Simulation summary

PET-OMat-S (machine-learned potential) gives GaSb2BBi4 (P3m1) a volume per atom of 35.2 Å³ per atom. EAM (force field) predicts that Pt2CuAl6 (I4/mmm) (under biaxial strain of +1.5% in the (001) plane) has a volume per atom of 17.1 Å³ per atom.